DFT results

Task: estimate the HSE06 on r²SCAN+rVV10 geometries result for a free-standing (001) slab of monoclinic (P21/c) Hf0.5Zr0.5O2 with 6 cation layers (Hf and Zr in alternate planes, at +3% biaxial strain, bare) (remark: this method missed its lab check; the k-mesh can miss a band edge).
Answer: ionization energy from the bulk VBM averaged over both surfaces 8.17 eV

Task: estimate the r²SCAN+rVV10 result for a free-standing (100) slab of monoclinic (P21/c) HfO2 with 6 cation layers (with 2 × (O replaced by NH) on each face per 27 Å² cell) (remark: the same calculation in HSE06 missed its lab check; sensitive to the arrangement of H; the k-mesh can miss a band edge).
Answer: ionization energy from the bulk VBM averaged over both surfaces 6.16 eV

Task: estimate the one-shot HSE06 on r²SCAN+rVV10 orbitals and geometries result for a free-standing (101) slab of polar orthorhombic (Pca21) ZrO2 with 8 cation layers (polar axis c, 1×2 cell, with 1 × (OH⁻ added on the positive face and H⁺ added on the negative face) per 74 Å² cell) (remark: not checked against measurements; sensitive to the arrangement of H; the k-mesh can miss a band edge).
Answer: IP of the P+ surface 6.20 eV, VBM depth below the vacuum level of the negative polar face 7.03 eV, electron affinity (positive polarization face) 1.86 eV, χ (P⁻ surface) 2.69 eV and computed energy gap (counting any surface states) 4.34 eV

Task: estimate the one-shot HSE06 on r²SCAN+rVV10 orbitals and geometries result for the 16-cation-layer free-standing (110) slab of NaCl-type MgO (Fm-3m) (bare) (remark: this method missed its lab check; the k-mesh can miss a band edge).
Answer: ionization energy from the bulk VBM averaged over both surfaces 6.61 eV